strontium zirconium hafnium oxide (Sr2ZrHfO6) [P4/mmm, No. 123]
functional: DFT (PBE)
density: 6.233 g/cm³
mean distance to the nearest neighbour: 2.250 Å
lattice constant a: 4.161 Å
lattice constant c: 8.323 Å
mean distance from the Hf site to its 6 nearest neighbours: 2.078 Å